Cl on O's site next to La on Zr's site in monoclinic ZrO2 (P21/c) (charge +1, spin 1/2, on the O site with 3 Zr at a mean 2.09 Å, about C1 symmetry) was studied in r²SCAN on HSE06 geometries (remark: this charge is never the stable one), where its total spin population on the Cl atoms equals 0.16 electrons, its total spin population on the La atoms equals 0.00 electrons, its total spin population on the O atoms equals 0.85 electrons and its total spin population on the Zr atoms equals -0.01 electrons.